Calculated properties

PBE0-D3(BJ)//ωB97X-D3(BJ) run on gas-phase dissociative electron attachment e⁻ + CuCl(C2Me2) → Cu(C2Me2) + Cl⁻, C2Me2: 2-butyne (remark: not checked against measurements) finished: 0 K thermochemical threshold energy = 1.48 eV
CCSD(T)//ωB97X-D3(BJ) run on gas-phase DEA channel InH(NH2) + e⁻ → InH⁻ + NH2 (remark: not checked against measurements) finished: 0 K thermochemical threshold energy = 1.32 eV
ωB97M-V//ωB97X-D3(BJ) run on gas-phase ion-pair formation e⁻ + Ru(allyl)(cod) → Ru(cod)⁺ + allyl⁻ + e⁻, cod: 1,5-cyclooctadiene (remark: not checked against measurements) finished: 0 K thermochemical threshold energy = 8.40 eV
B2GP-PLYP-D3(BJ)//ωB97X-D3(BJ) run on gas-phase dissociative electron attachment e⁻ + (COF)2 → FCO⁻ (much stretched) + FCO, parent molecule: oxalyl fluoride (remark: not checked against measurements) finished: 0 K thermochemical threshold energy = 1.24 eV
CCSD(T)//ωB97X-D3(BJ) run on gas-phase dissociative electron attachment e⁻ + 1,4-C6H4(NH2)2 → C6H7N2⁻ (SMILES [NH]c1ccc(N)cc1) + H, parent molecule: 1,4-diaminobenzene (remark: not checked against measurements) finished: 0 K thermochemical threshold energy = 2.41 eV
B2GP-PLYP-D3(BJ)//ωB97X-D3(BJ) run on gas-phase dissociative electron attachment e⁻ + HiPr-fmd → (CH3)2CHNHCHNC(CH3)2 + H⁻, parent molecule: N,N'-diisopropylformamidine (remark: not checked against measurements) finished: 0 K thermochemical threshold energy = 3.09 eV
ωB97M-V//ωB97X-D3(BJ) run on electron-induced cleavage of a free AlH2(SiH3) molecule into neutral AlH2, the SiH3⁺ fragment ion and 2 outgoing electrons (remark: not checked against measurements) finished: 0 K thermochemical threshold energy = 10.99 eV
B2GP-PLYP-D3(BJ)//ωB97X-D3(BJ) run on the gas-phase dissociative electron attachment e⁻ + HfBr(NMe2)2 → HfBr(NMe2) + NMe2⁻ (remark: not checked against measurements; the spin-orbit correction may lower a closed shell slightly too much) finished: 0 K thermochemical threshold energy = 3.49 eV
r2SCAN-D4//ωB97X-D3(BJ) run on gas-phase dissociative ionization e⁻ + TiCl3(NHMe) → TiCl2(NHMe) + Cl⁺ + 2 e⁻ (remark: not checked against measurements) finished: 0 K thermochemical threshold energy = 17.38 eV
ωB97M-V//ωB97X-D3(BJ) run on gas-phase ion-pair formation e⁻ + InH2Ph → InH2⁺ + Ph⁻ + e⁻ (remark: not checked against measurements) finished: 0 K thermochemical threshold energy = 8.75 eV
ωB97M-V//ωB97X-D3(BJ) run on the gas-phase dissociative ionization e⁻ + Cu(O2CH) → Cu⁺ + O2CH + 2 e⁻ (remark: not checked against measurements) finished: 0 K thermochemical threshold energy = 11.38 eV
ωB97M-V//ωB97X-D3(BJ) run on process CrO2Cl(g) + e⁻ → CrO2(g) + Cl⁺(g) + 2e⁻ (remark: not checked against measurements; the double hybrid and the other functionals disagree) finished: 0 K thermochemical threshold energy = 16.46 eV
ωB97M-V//ωB97X-D3(BJ) run on dissociative attachment process e + TeOBr → O + TeBr⁻ in the gas phase (remark: not checked against measurements) finished: 0 K thermochemical threshold energy = 1.06 eV
B2GP-PLYP-D3(BJ)//ωB97X-D3(BJ) run on gas-phase DEA channel MnBr(CO)4 + e⁻ → MnBr(CO)3⁻ + CO (remark: not checked against measurements; the double hybrid and the other functionals disagree; spin-contaminated) finished: 0 K thermochemical threshold energy = -0.18 eV
PBE0-D3(BJ)//ωB97X-D3(BJ) run on the gas-phase dissociative ionization e⁻ + GeCp2 → GeCp + Cp⁺ + 2 e⁻ (remark: not checked against measurements) finished: 0 K thermochemical threshold energy = 10.99 eV
PBE0-D3(BJ)//ωB97X-D3(BJ) run on gas-phase DEA channel W(CO)3(PH3) + e⁻ → W(CO)3⁻ + PH3 (remark: not checked against measurements) finished: 0 K thermochemical threshold energy = -0.19 eV
r2SCAN-D4//ωB97X-D3(BJ) run on gas-phase dissociative electron attachment e⁻ + SiMe3(OEt) → SiMe3⁻ + OEt (remark: not checked against measurements; a structure keeps a stray imaginary mode) finished: 0 K thermochemical threshold energy = 4.00 eV
ωB97M-V//ωB97X-D3(BJ) run on electron-induced cleavage of a free Mo(C2H4)(CO)3 molecule into neutral Mo(C2H4)(CO)2, the CO⁺ fragment ion and 2 outgoing electrons (remark: not checked against measurements) finished: 0 K thermochemical threshold energy = 15.96 eV
ωB97M-V//ωB97X-D3(BJ) run on the gas-phase ion-pair formation e⁻ + NbOF2 → NbF2⁺ + O⁻ + e⁻ (remark: not checked against measurements; unsure, as CCSD(T) disagrees) finished: 0 K thermochemical threshold energy = 13.59 eV
r2SCAN-D4//ωB97X-D3(BJ) run on gas-phase ion-pair formation e⁻ + SiF4(py) → SiF3(py)⁺ + F⁻ + e⁻, py: pyridine (remark: not checked against measurements) finished: 0 K thermochemical threshold energy = 8.19 eV
PBE0-D3(BJ)//ωB97X-D3(BJ) run on gas-phase dissociative electron attachment e⁻ + Ru(EtCp)Me(CO)2 → RuMe(CO)2 + EtCp⁻ (remark: not checked against measurements) finished: 0 K thermochemical threshold energy = 2.49 eV
PBE0-D3(BJ)//ωB97X-D3(BJ) run on process IrCl2(g) + e⁻ → IrCl(g) + Cl⁺(g) + 2e⁻ (remark: not checked against measurements) finished: 0 K thermochemical threshold energy = 16.99 eV
r2SCAN-D4//ωB97X-D3(BJ) run on electron-induced heterolytic cleavage NbI2 → NbI⁺ + I⁻ in the gas phase (remark: not checked against measurements) finished: 0 K thermochemical threshold energy = 7.57 eV
ωB97M-V//ωB97X-D3(BJ) run on the gas-phase dissociative ionization e⁻ + NiCp2 → NiCp + Cp⁺ + 2 e⁻ (remark: not checked against measurements) finished: 0 K thermochemical threshold energy = 11.70 eV